First-principles data

amorphous HfO2 surface at a coverage of 6.7 OH per nm², surface Hf atom (bonded to 5 O, and to O of the adsorbate; 2.9 Å below the adsorbate-free surface's top heavy atom) beside intact adsorbed Ti(OMe)4, θ = 0.84 nm⁻²; PBEsol ΔSCF on r2SCAN+rVV10 geometries (remark: its lab check passed, but had no case like this; one small patch, and a learned potential made the glass; a bond of the surface opens; less sure for a transition metal in a compound); Hf 4f7/2 BE shift from the substrate signal: 0.26 eV